| formula | system | method | remark | result |
|---|---|---|---|---|
| clean (110) facet of W | MoCl5 adsorbed on a full inhibitor layer of 2,2,6,6-tetramethyl-3,5-heptanedione (enol) (bound by Hthd → C11H19O2* + ½ H2; 1.3 per nm²), 1.48 nm² supercell | transition-state theory on r²SCAN+rVV10 | not checked against measurements; with estimated vibrations | Arrhenius activation energy of molecular desorption (400 °C) 3.22 eV; log10 of the prefactor of molecular desorption in s⁻¹ (400 °C) 18.7; log10 of the rate constant of molecular desorption in s⁻¹ (250 °C) -12.4; log10 of the rate constant of molecular desorption in s⁻¹ (400 °C) -5.5; log10 of the rate constant of molecular desorption in s⁻¹ (550 °C) -1.1 |
| clean (0001) facet of Ru | bis(cyclopentadienyl)ruthenium adsorbed on a full inhibitor layer of butylphosphonic acid (bound by BuPO3H2 → PC4H10O3* + ½ H2; 5.7 per nm²), 1.57 nm² supercell | transition-state theory on rev-vdW-DF2//r²SCAN+rVV10 | not checked against measurements; the reference layer relaxed to a lower form; with estimated vibrations | Arrhenius activation energy of molecular desorption (250 °C) 0.49 eV; log10 of the rate constant of molecular desorption in s⁻¹ (150 °C) 10.4; log10 of the rate constant of molecular desorption in s⁻¹ (250 °C) 11.6; log10 of the rate constant of molecular desorption in s⁻¹ (350 °C) 12.3 |
| methylated a-SiO$_{2}$ slab modeling SiOCH, bearing 2.8 Si-CH$_{3}$ groups and 1.4 OH groups per nm² | hexamethyldisilazane adsorbed, 1.45 nm² supercell | transition-state theory on rev-vdW-DF2//r²SCAN+rVV10 | not checked against measurements; one patch of a glass that a learned potential made; the slab may have a lower form | Arrhenius activation energy of molecular desorption (250 °C) 0.85 eV; log10 of the rate constant of molecular desorption in s⁻¹ (150 °C) 8.6; log10 of the rate constant of molecular desorption in s⁻¹ (250 °C) 10.6; log10 of the rate constant of molecular desorption in s⁻¹ (350 °C) 11.9; log10 of the rate constant of molecular desorption in s⁻¹ (450 °C) 12.8 |
| clean (110) facet of Mo | MoO2Cl2 adsorbed on a full inhibitor layer of trimethoxy(propyl)silane (bound by Si(nPr)(OMe)3 → SiC5H13O2* + CH2O* + ½ H2; 2.0 per nm²), less one molecule per cell,, 1.54 nm² supercell | transition-state theory on r²SCAN+rVV10 | not checked against measurements; with estimated vibrations | Arrhenius activation energy of molecular desorption (400 °C) 5.29 eV; log10 of the prefactor of molecular desorption in s⁻¹ (400 °C) 18.2; log10 of the rate constant of molecular desorption in s⁻¹ (250 °C) -32.9; log10 of the rate constant of molecular desorption in s⁻¹ (400 °C) -21.5; log10 of the rate constant of molecular desorption in s⁻¹ (550 °C) -14.3 |
| bare amorphous Al$_{2}$O$_{3}$ surface | aniline adsorbed, 1.11 nm² supercell | transition-state theory on HSE06-D3(BJ)//r²SCAN+rVV10 | not checked against measurements; one patch of a glass that a learned potential made | Arrhenius activation energy of molecular desorption (250 °C) 1.74 eV; log10 of the rate constant of molecular desorption in s⁻¹ (150 °C) -2.7; log10 of the rate constant of molecular desorption in s⁻¹ (250 °C) 1.3; log10 of the rate constant of molecular desorption in s⁻¹ (350 °C) 3.9; log10 of the rate constant of molecular desorption in s⁻¹ (450 °C) 5.9 |
| (0001) surface of β-Si$_{3}$N$_{4}$ with 6.0 OH and 6.0 NH groups per square nanometre | tetrakis(dimethylamido)hafnium adsorbed on a full inhibitor layer of bis(dimethylamino)dimethylsilane (bound by SiMe2(NMe2)2 + H* → SiC4H12N* + C2H7N; 2.0 per nm²), less one molecule per cell,, 1.50 nm² supercell | transition-state theory on optB88-vdW//r²SCAN+rVV10 | not checked against measurements; the slab has a lower form; with estimated vibrations | Arrhenius activation energy of molecular desorption (250 °C) 1.32 eV; log10 of the rate constant of molecular desorption in s⁻¹ (150 °C) 3.4; log10 of the rate constant of molecular desorption in s⁻¹ (250 °C) 6.4; log10 of the rate constant of molecular desorption in s⁻¹ (350 °C) 8.4 |
| amorphous HfO$_{2}$ with 6.7 OH/nm² | 3-hexyne adsorbed, 1.19 nm² supercell | transition-state theory on rev-vdW-DF2//r²SCAN+rVV10 | not checked against measurements; one patch of a glass that a learned potential made | Arrhenius activation energy of molecular desorption (250 °C) 0.67 eV; log10 of the rate constant of molecular desorption in s⁻¹ (150 °C) 9.0; log10 of the rate constant of molecular desorption in s⁻¹ (250 °C) 10.6; log10 of the rate constant of molecular desorption in s⁻¹ (350 °C) 11.6; log10 of the rate constant of molecular desorption in s⁻¹ (450 °C) 12.3 |
| clean TiN (100) facet | tricarbonyl(trimethylenemethane)ruthenium adsorbed on a full inhibitor layer of butylamine (bound by BuNH2 → C4H10N* + ½ H2; 5.6 per nm²), less one molecule per cell,, 1.78 nm² supercell | transition-state theory on r²SCAN+rVV10 | not checked against measurements; its electronic state is in doubt; with estimated vibrations | Arrhenius activation energy of molecular desorption (250 °C) 0.65 eV; log10 of the prefactor of molecular desorption in s⁻¹ (250 °C) 17.6; log10 of the rate constant of molecular desorption in s⁻¹ (150 °C) 9.8; log10 of the rate constant of molecular desorption in s⁻¹ (250 °C) 11.3; log10 of the rate constant of molecular desorption in s⁻¹ (350 °C) 12.3 |